crystal & symmetry & theory & CBM effective mass [mₑ] \\
\hline
Ca$_3$CdF$_4$Cl$_4$ & Pm, No. 6 & HSE06+D3(BJ) & 0.61 \\